Within r²SCANh, MgZn2AsP [P3m1] is found to have a heat of formation of -0.48 eV atom⁻¹.

the Ta-W-Os compound Ta2WOs3 [P63/mmc] was studied in r²SCAN, where its heat of formation equals -0.11 eV atom⁻¹.

Within r²SCAN+U, lithium iron chloride (Li2FeCl4) [Imma] is found to have a heat of formation of -1.70 eV atom⁻¹.

Within r²SCAN, calcium ruthenium oxide (CaRuO3) [Cmcm] is found to have a heat of formation of -2.07 eV atom⁻¹.

U3Co2Ga3 [Cmcm] was studied in r²SCAN, where its heat of formation equals -0.15 eV atom⁻¹.

Tl2MnSe4 [I-4] was studied in r²SCAN, where its heat of formation equals -0.44 eV atom⁻¹.

PbMnO3 [P2/c] was studied in r²SCAN+rVV10, where its heat of formation equals -1.66 eV atom⁻¹.

NaAs3O4Cl2 [P1] was studied in r²SCANh, where its heat of formation equals -1.31 eV atom⁻¹.

the V-Rh compound VRh3 [P63/mmc] was studied in r²SCAN, where its heat of formation equals -0.42 eV atom⁻¹.

rubidium gold sulfide (RbAuS3) [C2/c] was studied in r²SCAN+rVV10, where its heat of formation equals -0.50 eV atom⁻¹.

Within r²SCAN+rVV10, Cs3TaSe5 [P63/m] is found to have a heat of formation of -1.18 eV atom⁻¹.

Within r²SCAN, magnesium beryllium hydride (MgBe2H6) [I-42d] is found to have a heat of formation of -0.10 eV atom⁻¹.

rubidium thulium sulfide (Rb3TmS3) [C2/m] was studied in r²SCAN, where its heat of formation equals -1.70 eV atom⁻¹.

Within r²SCAN+rVV10, yttrium bromide (YBr) [P4/nmm] is found to have a heat of formation of -1.38 eV atom⁻¹.

hafnium lead boride (Hf2PbB) [P63/mmc] was studied in r²SCAN, where its heat of formation equals -0.57 eV atom⁻¹.

AuTe2I [Pmma] was studied in r²SCAN, where its heat of formation equals -0.13 eV atom⁻¹.